Formula  Method  Shortest bond from adsorbate C to surface Ni [Å]  Shortest bond from adsorbate N to surface Ni [Å]  C-H bond length within the adsorbate [Å]  C-C bond length within the adsorbate [Å]  C-N bond length within the adsorbate [Å]
CH3CN/Ni(111)  rev-vdW-DF2  2.02  1.87  1.10  1.51  1.32